First-principles data

At the r2SCANh level, Pb2HfTiO6 (space group Pmm2) (remark: doubtful: the step to a band edge, which was taken from another method's bands, may not hold here) shows a calculated E_gap of 3.49 eV.